Computed values

DFT-LDA run on trigonal HfMoN₂ in P3̄m1 finished: avg. Fermi velocity vF = 3.928 10⁵ m/s
r2SCAN meta-GGA run on Al4Zr2C5 in R-3m, +1.5% biaxial strain in the (0001) plane, other dimensions held finished: DOS within ~0.4 eV of EF = 0.150 states/eV per atom, elastic strain energy = 8.285 meV/atom, half-trace of the in-plane stress tensor (compression negative) = 7.191 GPa